Computed values

LDA gives perovskite SrTiO3 with 1 Sr for Ti and 1 O vacancy in 8 formula units (lowest arrangement found, stress-free, space group P1, pseudocubic axes a ≤ b ≤ c, single domain at 0 K and fixed strain) (remark: the same calculation in r2SCAN+rVV10 missed its lab check; the cell is polar, so this may be a frozen ferroelectric's response; omits the quantum motion that keeps real SrTiO3 non-polar) a lowest principal static permittivity of 37.4, a middle principal static permittivity of 60.9 and a highest principal static permittivity of 67.1.

r²SCAN+rVV10 with PBEsol's Born charges and ε∞ predicts that rutile TiO2 with 2 Al for Ti and 1 O vacancy in 16 formula units (lowest arrangement found, (101) film strained 50% of the way to the lattice of IrO2, space group Cm, the ideal rutile cell's axes, single domain at 0 K and fixed strain) (remark: this method missed its lab check; the rutile cell can't hold a distortion that may lower it; a very soft mode makes the permittivity uncertain normal to the film; functionals give different space groups; for one orientation of the dopants; the cell is polar, so this may be a frozen ferroelectric's response; undoped rutile TiO2 comes out much too soft) has a lowest principal static permittivity of 61.8, a middle principal static permittivity of 117 and a highest principal static permittivity of 710.